Na3Ag2AuS3 in Fddd / r²SCANh / theoretical minimum direct energy gap 3.09 eV / theoretical band gap with SOC 3.01 eV / theoretical density 4.63 g/cc / E_compound − E_competing phases 0 meV/atom
LiBa4Ge2ON5 in P-1 / DFT-HSE06 / theoretical minimum direct energy gap 3.06 eV
hexagonal Ge5Sb2Te8 / DFT-HSE06 / theoretical minimum direct energy gap 0.51 eV
Cu2ZnTiS4 in I-4 / DFT-HSE06 / theoretical minimum direct energy gap 2.21 eV / theoretical density 3.97 g/cc / E_compound − E_competing phases 52 meV/atom